With BEEF-vdW, on RPBE's structures, we obtain for the (101) facet of orthorhombic Ag$_{3}$As (silver arsenide) in Pmmn (slab: large) an adsorption energy ΔE_S calculated with the BEEF-vdW functional of 0.05 eV.